## gaseous GeMeI2, name: diiodo(methyl)germanium
binary-encounter-Bethe (BEB) theory on G0W0 levels//ωB97X-D3(BJ) results
remark: not checked against measurements
total electron-impact ionization cross section at 10 eV: 0.407 Å²
total electron-impact ionization cross section at 12 eV: 2.34 Å²
total electron-impact ionization cross section at 15 eV: 5.64 Å²
total electron-impact ionization cross section at 20 eV: 10.2 Å²
total electron-impact ionization cross section at 30 eV: 15.5 Å²
total electron-impact ionization cross section at 50 eV: 18.3 Å²

## B3 aluminium arsenide, complex formed by a Te atom occupying an As lattice site and an As-site vacancy, charge 0, atom: As with 4 Al at 2.44 to 2.46 Å, 4.1 Å from the defect
r2SCAN ΔSCF results
remark: such values missed their lab check; one k-point can split like atoms by about 0.3 eV
core-level As 3d binding-energy shift (relative to the perfect crystal): -0.20 eV
initial-state part of the As 3d shift (relative to the perfect crystal): -0.15 eV
final-state (screening) part of the As 3d shift (relative to the perfect crystal): -0.05 eV

## gaseous Zn(OSiMe3)2, name: bis(trimethylsiloxo)zinc
G0W0@ωB97X-D3(BJ)//ωB97X-D3(BJ) results
remark: not checked against measurements
binding energy of occupied level 2 (counted from the highest, with levels of like energy grouped): 10.3 eV
binding energy of occupied level 3 (counted from the highest, with levels of like energy grouped): 10.5 eV
binding energy of occupied level 4 (counted from the highest, with levels of like energy grouped): 11.8 eV
binding energy of occupied level 5 (counted from the highest, with levels of like energy grouped): 12.2 eV
binding energy of occupied level 6 (counted from the highest, with levels of like energy grouped): 12.8 eV
binding energy of occupied level 7 (counted from the highest, with levels of like energy grouped): 13.1 eV

## α-Al2O3 in R-3c, Te on O's site, net spin 0 μB at charge +4 and 1 μB at charge +3
HSE06 results
remark: it has rearranged away from the named sites; one charge is never the lowest (negative U); an unsure charge correction; such values missed their lab check
emission width at 0 K (electron capture at charge +4): 0.66 eV
emission width at 0 K (hole capture at charge +3): 0.66 eV